Simulation summary

When the nearest metal to an H on metal at interstitial H (charge -1) in amorphous oxide with a metal composition of In:Ga:Zn = 3:1:1 is calculated with r2SCAN ΔSCF (remark: not checked against measurements; a learned potential made the glass; without the cell's charged background, about 0.2 eV higher per unit of positive charge; some sites aren't minima in HSE06; some sites include a lasting rearrangement of the glass; most sites probably have a lower form), the In 3d binding energy minus its mean value in the defect-free film (averaged over 18 In sites) is -0.16 eV, the In 3d BE shift vs. the defect-free film's In mean (lowest of 18 In sites) is -0.45 eV, the highest In 3d core-level shift among 18 In sites, relative to the mean In 3d binding energy of the defect-free film is 0.13 eV, the mean core-level binding-energy shift ΔEB of In 3d (4 sites bonded to 4 O and 1 H, zero at the In average of the defect-free film) is -0.08 eV and the mean core-level binding-energy shift ΔEB of In 3d (14 sites bonded to 5 O and 1 H, zero at the In average of the defect-free film) is -0.19 eV.
We ran DFT (r2SCAN) on an O atom (bonded to 2 In and 2 Zn; 2.79 Å from the defect) at an O vacancy holding one H (charge +1; as H on metal; the missing O was bonded to 1 In and 2 Ga; nearest metals Ga at 1.8 Å, In at 2.3 Å, Zn at 2.8 Å, Zn at 2.8 Å and Zn at 3.1 Å) in amorphous oxide with a metal composition of In:Ga:Zn = 1:2:1 (remark: such values missed their lab check; a learned potential made the glass; the sign means little, as η is near 1) and found that its ¹⁷O quadrupolar coupling constant C_Q is -1.97 MHz and its ηQ is 0.95.